First-principles data

According to SevenNet-0 (machine-learned potential), BaSr2PbSb2O (I4mm, no. 107) (remark: doubtful: the cell and its end members may not have kept one structure) has an energy of mixing from BaSr3Sb2O and BaPb3Sb2O in the I4mm structure of -54.18 meV/atom.